AgTiVO5 (space group C2/c, no. 15); r2SCAN; hole eff. mass (8° from [101]) 3.8 mₑ; hole effective mass along b 5.0 mₑ; hole eff. mass (11° from [10−1]) 15 mₑ
Li2HfZrRh2Ge2 (space group P-4m2, no. 115); r2SCAN; ab-plane hole mass 0.94 mₑ; hole effective mass along [001] 1.1 mₑ
Sr3Ga2S6 (space group C2/c, no. 15); r2SCAN; effective mass of holes at 8° to the c-axis 0.82 mₑ; hole effective mass along b 2.1 mₑ; hole effective mass m_h* at 8° from the (100) normal 3.3 mₑ
BaAlTaO5 (space group C2/c, no. 15); r2SCAN; hole effective mass m_h* at 7° from the (100) normal 1.1 mₑ; hole effective mass along b 4.4 mₑ; effective mass of holes at 7° to the c-axis 4.7 mₑ
C6H4F8N2P4 (space group P-1, no. 2); r2SCAN+rVV10; hole eff. mass (3° from [1−10]) 2.5 mₑ; hole eff. mass (9° from [11−1]) 23 mₑ
plutonium(III) fluoride (PuF3) (space group P63/mmc, no. 194); r2SCAN; hole effective mass along [001] 39 mₑ
FrCr5Se8 (space group C2/m); r2SCAN; hole eff. mass (11° from [10−1]) 0.70 mₑ; hole effective mass along b 2.5 mₑ; hole eff. mass (28° from [101]) 9.1 mₑ
SbO2 (space group Pna21); r2SCAN; hole effective mass along the a axis 1.7 mₑ; hole effective mass along b 4.9 mₑ; hole effective mass along [001] 5.9 mₑ
CsHgGeSe3 (space group C2/m, no. 12); r2SCAN+rVV10; hole effective mass m_h* at 7° from the (100) normal 1.1 mₑ; hole effective mass along b 1.4 mₑ; effective mass of holes at 7° to the c-axis 5.6 mₑ
C12H12CaN2O8 (space group P21/c); r2SCAN+rVV10; effective mass of holes at 4° to the c-axis 9.5 mₑ; hole effective mass m_h* at 4° from the (100) normal 22 mₑ
SmTbCF2 (space group P3m1, no. 156); r2SCAN; ab-plane hole mass 1.8 mₑ; hole effective mass along [001] 11 mₑ
Sr2NbVO6 (space group I4/m, no. 87); r2SCAN+U; ab-plane hole mass 5.7 mₑ; hole effective mass along [001] 6.8 mₑ
30R-zinc(II) sulfide; r2SCAN; ab-plane hole mass 1.0 mₑ; hole effective mass along [001] 1.6 mₑ [measured: ZnS (wurtzite, P63mc): hole mass = 1.4 m_e (along c, top valence band (Γ9), approximate); ZnS (α, P63mc): hole mass = 0.5 m_e (in the basal plane)]
C29H35NO6 (space group P1, no. 1); r2SCAN+rVV10; effective mass of holes at 9° to the c-axis 37 mₑ
Zr2ON2 (space group P1, no. 1); r2SCAN; hole eff. mass (19° from [011]) 1.0 mₑ; effective mass of holes at 26° to the c-axis 2.1 mₑ; hole eff. mass (22° from [110]) 3.4 mₑ
C17H11CoN3O4 (space group Pc); r2SCAN+rVV10; hole effective mass m_h* at 19° from the (100) normal 35 mₑ